DFT results

Hf$_{2}$ZrS$_{4}$Se$_{2}$ (P3m1), +1% biaxial strain in the (0001) plane, other dimensions held
functional: r2SCAN+rVV10
effective mass of electrons: 0.61 m0

Al$_{4}$SbAs$_{3}$ (P$\bar{4}$3m)
functional: PBE+D3
effective mass of electrons: 0.15 m0

MnB$_{2}$ZrO$_{6}$ (R$\bar{3}$)
functional: GGA-PBEsol
effective mass of electrons: 1.44 m0

AlInSc$_{5}$N$_{7}$ (Cm), -2.4% biaxial strain in the (001) plane, other dimensions held
functional: GGA-PBEsol
effective mass of electrons: 0.42 m0

B1 lead sulphide
functional: LDA
effective mass of electrons: 0.14 m0
measured: electron mass = 0.16 m_e (halite, density-of-states)

BaMnO3 (R3m), +1.5% biaxial strain in the (0001) plane
functional: optB88-vdW
effective mass of electrons: 3.16 m0

HfZnO$_{3}$ (R3c), -2% biaxial strain in the (11-20) plane
functional: GGA-PBE
effective mass of electrons: 0.40 m0

Ge2SSe3 (C2)
functional: GGA-PBEsol
effective mass of electrons: 0.54 m0

Cd3Zn3S4Se2 (P3m1)
functional: GGA-PBE
effective mass of electrons: 0.11 m0

TiHfSr$_{2}$O$_{6}$ (P4/mmm), -1.5% biaxial strain in the (100) plane
functional: GGA-PBEsol
effective mass of electrons: 0.59 m0

Sb$_{2}$SiO$_{5}$ (Cmc2$_{1}$)
functional: LDA
effective mass of electrons: 0.45 m0

strontium aluminum niobate (Sr$_{2}$AlNbO$_{6}$) (P4/mmm), -0.75% uniaxial strain along [100]
functional: mBJ
remark: doubtful
effective mass of electrons: 0.51 m0

Sn$_{4}$S$_{2}$SeTe (Pm), +1% biaxial strain in the (100) plane
functional: GLLB-SC
effective mass of electrons: 0.24 m0

Ca$_{2}$Cl$_{3}$Br (P3m1)
functional: PBE+D4
effective mass of electrons: 1.02 m0

GaInZn$_{4}$O$_{7}$ (P6$_{3}$/mmc), -1.2% biaxial strain in the (0001) plane
functional: GGA-PBE
effective mass of electrons: 0.17 m0

GaAlAsP (Pmm2)
functional: r²SCAN
remark: doubtful
effective mass of electrons: 0.38 m0